{"formula": "La3NOS2", "sg": "#12", "xc": "TPSS", "remark": "doubtful: it includes the strain energy of another functional's geometry", "enthalpy of formation [eV/atom]": -2.42}
{"formula": "Mn3AlB4", "sg": "#47", "xc": "LDA", "enthalpy of formation [eV/atom]": -0.42}
{"formula": "ZrSnSe2Te2", "sg": "#164", "xc": "LDA", "remark": "doubtful: it includes the strain energy of another functional's geometry", "enthalpy of formation [eV/atom]": -0.67}
{"formula": "CuGa2PS2", "sg": "#119", "xc": "r²SCAN", "enthalpy of formation [eV/atom]": -0.64}
{"formula": "Mg5ZnS2Te4", "sg": "#156", "xc": "SOGGA", "enthalpy of formation [eV/atom]": -0.82}
{"formula": "Lu2Al3P3S3", "sg": "Pmm2", "xc": "GGA-PBEsol", "enthalpy of formation [eV/atom]": -0.99}
{"formula": "Pb3S2Se", "sg": "#15", "xc": "GAM", "enthalpy of formation [eV/atom]": -0.44}
{"formula": "WHfS4", "sg": "#35", "xc": "HSE06+D3(BJ)", "remark": "doubtful: it includes the strain energy of another functional's geometry", "enthalpy of formation [eV/atom]": -1.15}